{"compound": "C4H12Ge", "space_group": "#62", "method": "HISS", "calculated E_g (direct) [eV]": 7.549, "harmonic mean of the directional hole effective masses [mₑ]": 2.309}
{"compound": "FePt3Ni2", "space_group": "#2", "system": "P-1 order", "method": "DFT-HSE06", "DOS near E_F (about ±0.4 eV) [states/eV per atom]": 0.353, "electron spin polarization in an energy window around E_F [%]": -30.47, "maximum spin magnetic moment on a single atom [Bohr magnetons]": 3.630}
{"compound": "WInCl6", "space_group": "#216", "method": "DFT-PBEsol", "remark": "without LO-TO splitting", "maximum zone-center phonon frequency (no LO-TO splitting) [cm^-1]": 384}
{"compound": "Ca6SnSiO2", "space_group": "#123", "method": "DFT-PBEsol", "ΔH_f [eV atom⁻¹]": -1.63}
{"compound": "RhNiAgIn3", "space_group": "#38", "system": "+1% biaxial strain in the (001) plane", "method": "DFT-PBEsol", "remark": "doubtful", "strain energy per atom [meV atom⁻¹]": 1.932}
{"compound": "Ba3AlO4F", "space_group": "#140", "system": "on the lattice of Sr3AlO4F", "method": "DFT-HSE06", "calculated E_g (direct) [eV]": 5.889}
{"compound": "AgCo3Al4", "space_group": "#123", "method": "DFT-r2SCAN", "atomic volume [Å^3/atom]": 12.5}
{"compound": "GaIn5P3Sb3", "space_group": "Pmm2", "method": "SCAN0", "remark": "doubtful: the step to a band edge, which was taken from another method's bands, may not hold here", "calculated E_g (direct) [eV]": 0.990}